Simulation summary

[r2SCAN+rVV10] Bi3TeS2 in P-3m1, no. 164: ΔEf = -0.29 eV per atom
[r2SCAN+U] La2NiO3F2 in Cccm: ΔEf = -3.36 eV per atom
[r2SCAN] SrBe2WN4 in P31c: ΔEf = -1.05 eV per atom
[r2SCAN] MnCu4Sn in F-43m, no. 216: ΔEf = -0.04 eV per atom
[LDA] Ir2Sn4GeSi in P21: ΔEf = -0.24 eV per atom
[r2SCAN] V3O7 in C2: ΔEf = -2.52 eV per atom; vs experimental value: V3O7 (C2/c): formation enthalpy = -2327.9 kJ/mol (298 K)
[HSEsol] Cs20As4PoS15F8 in Cm, no. 8: ΔEf = -1.52 eV per atom
[r2SCAN] MnTiN2 in Pna21: ΔEf = -1.22 eV per atom
[r2SCAN+rVV10] NiPt2AgAu in Cmmm, no. 65: ΔEf = -0.08 eV per atom
[HSEsol] In27BiAs26 in F-43m: ΔEf = -0.32 eV per atom
[r2SCAN] PdHf18Sn5O48 in C2, no. 5: ΔEf = -3.22 eV per atom
[r2SCAN] scheelite-type scandium vanadate: ΔEf = -3.13 eV per atom
[r2SCAN] SrLa4NiS4 in Cmcm: ΔEf = -1.97 eV per atom
[r2SCAN] Pd2AlTe in P4/nmm, no. 129: ΔEf = -0.63 eV per atom
[r2SCAN] KIn(O2)F2 in P42/mmc, no. 131: ΔEf = -1.88 eV per atom
[r2SCAN+rVV10] YCdAsSe in C2/m, no. 12: ΔEf = -1.23 eV per atom